{"compound": "La3Bi2Te", "space_group": "No. 71", "method": "r2SCAN+D3(BJ)-ATM+SOC", "density of states N(E) averaged over approximately E_F ± 0.2 eV [states/eV per atom]": 0.380}